First-principles data

With DFT-r2SCAN, we obtain for cubic Ru2FeSc (Fm-3m) a density of 8.64 g/cm³, a cohesive energy of 5.52 eV/atom and a states at Fermi level of 0.618 per eV per atom.
Calculations on HfTi2S6 (P-31m) with DFT-HSE06 yield a computed least direct gap of 1.61 eV.